compound & symmetry & case & theory & remark & density of states within about 0.4 eV of the Fermi level [states/eV per atom] \\
\hline
AsSi2Sr5 & Fmmm, No. 69 & - & r²SCAN & - & 0.308 \\
ordered Mg7In0.5Ga0.5 & P4/mmm, No. 123 & neutral vacancy on the Mg sublattice (site 3 of 5), 64-atom supercell & SG4 & doubtful & 0.388 \\